With DFT (PBEsol), we obtain for a (110) film of Sc3Ru2Co (about 9 Å thick ({110} on the underlying cubic axes)) a N(E) within ~0.2 eV of E$_F$ of 1.057 states/eV per atom.